{"compound": "monoclinic TaNb₂C₃(131) surface", "space_group": "C2/m, No. 12", "system": "top layer TaNb₂C₃, then TaNb₂C₃", "method": "r2SCAN meta-GGA", "work function [eV]": 3.6}
{"compound": "Y₀.₈₇₅Lu₀.₁₂₅VO₃", "space_group": "Pnma, No. 62", "system": "random solid solution", "method": "r2SCAN+U", "mean sizes of spin moments in atomic spheres (V) [μB]": 1.52}
{"compound": "GeTa2O6", "space_group": "Cc", "method": "r2SCAN with HSE06 band edges", "p type limit above valence band [eV]": 1.16, "n type limit below conduction band [eV]": 1.14}
{"compound": "monoclinic TeO₂", "space_group": "C2/c, No. 15", "system": "Cr atom occupying a Te lattice site (CrTe)", "method": "r2SCAN+rVV10 with HSE06 band edges", "transition level above valence band (+1/0) [eV]": 0.65, "transition level below conduction band (+1/0) [eV]": 3.12, "transition level above valence band (0/-1) [eV]": 1.54, "transition level below conduction band (0/-1) [eV]": 2.23, "transition level above valence band (-1/-3) [eV]": 3.46, "transition level below conduction band (-1/-3) [eV]": 0.31}
{"compound": "trigonal CrTeBr", "space_group": "P3m1, No. 156", "method": "r2SCAN+rVV10", "formation energy [eV/atom]": -0.7}
{"compound": "tetragonal Ti₂ON(110) surface", "space_group": "P4/mmm, No. 123", "system": "top layer Ti₂ON, then Ti₂ON", "method": "r2SCAN meta-GGA", "outer atoms move out from slab middle (Ti) [Å]": -0.14, "outer atoms move out from slab middle (O) [Å]": 0.12, "outer atoms move out from slab middle (N) [Å]": 0.13}
{"compound": "monoclinic ordered AgTe₀.₅S₁.₅", "space_group": "Cc, No. 9", "system": "S self-interstitial (Sᵢ)", "method": "HSE06 hybrid DFT", "transition level above valence band (+1/0) [eV]": 0.58, "transition level below conduction band (+1/0) [eV]": 1.69, "transition level above valence band (0/-1) [eV]": 1.72, "transition level below conduction band (0/-1) [eV]": 0.55, "transition level above valence band (-1/-2) [eV]": 2.16, "transition level below conduction band (-1/-2) [eV]": 0.11}
{"compound": "rhombohedral NiPt₂Ag(101̄4) surface", "space_group": "R3̄m, No. 166", "system": "top layer NiPt₂Ag, then NiPt₂Ag", "method": "r2SCAN meta-GGA", "moment within spheres of topmost atoms (Ni) [μB]": 1.19}
{"compound": "trigonal Na₂TiF₆(112̄0) surface", "space_group": "P321, No. 150", "system": "top layer 2 Na, then 2 F and, on the other side, top layer Na, then Na₂F₄", "method": "r2SCAN meta-GGA", "mean surface energy [J/m²]": 0.33, "filled surface states above valence top [eV]": 0.17, "mean tensile surface stress averaged over directions [N/m]": -0.2}
{"compound": "tetragonal LaCr₄Al₈(101) surface", "space_group": "I4/mmm, No. 139", "system": "top layer a half-occupied layer of Al, then LaCr₂Al₂", "method": "r2SCAN meta-GGA", "work function [eV]": 3.7}
{"compound": "SrAlIn₃", "space_group": "I4/mmm, No. 139", "system": "random solid solution", "method": "r2SCAN meta-GGA", "mixing energy [meV/atom]": 14.3, "interaction parameter [eV per shared site]": 0.095, "density [g/cm³]": 5.59, "volume above Vegard's law [%]": -0.2}
{"compound": "rhombohedral Ba₂CaC₆O₆N₆", "space_group": "R3̄, No. 148", "system": "F atom occupying an O lattice site (FO)", "method": "r2SCAN with HSE06 band edges", "remark": "further charges may be stable", "zero phonon line (hole capture at charge -1) [eV]": 3.57, "relaxation energy (hole capture at charge -1) [eV]": 1.61, "mean phonon energy (hole capture at charge -1) [meV]": 108, "classical barrier to nonradiative capture (hole capture at charge -1) [eV]": 0.60, "emission peak if radiative (hole capture at charge -1) [eV]": 1.96, "emission width at 300 K (hole capture at charge -1) [eV]": 0.99}
{"compound": "two-layer pseudowollastonite (CaSiO₃)", "system": "Dy atom occupying a Ca lattice site (DyCa), on the 8f position with (x, y, z) = (0.09, 0.24, 0.5)", "method": "HSE06 hybrid DFT", "remark": "4f levels left out", "transition level above valence band (+1/-1) [eV]": 5.73, "transition level below conduction band (+1/-1) [eV]": 0.81}
{"compound": "Ca(OH)Cl", "space_group": "P63mc", "system": "interstitial O", "method": "HSE06 hybrid DFT", "transition level above valence band (+1/0) [eV]": 0.89, "transition level below conduction band (+1/0) [eV]": 6.00, "transition level above valence band (0/-1) [eV]": 3.46, "transition level below conduction band (0/-1) [eV]": 3.44, "transition level above valence band (-1/-2) [eV]": 3.60, "transition level below conduction band (-1/-2) [eV]": 3.30}
{"compound": "orthorhombic Pr₃Ag₄Sn₄(100) surface", "space_group": "Immm, No. 71", "system": "top layer Pr₃Ag₄Sn₄, then Pr₃Ag₄Sn₄", "method": "r2SCAN meta-GGA", "outer atoms move out from slab middle (Pr) [Å]": -0.14, "outer atoms move out from slab middle (Ag) [Å]": -0.15}
{"compound": "HgCd2SeS2", "space_group": "Cmc21", "system": "F on Se's site", "method": "r2SCAN+rVV10 with HSE06 band edges", "transition level above valence band (+1/-1) [eV]": 1.26, "transition level below conduction band (+1/-1) [eV]": 0.14}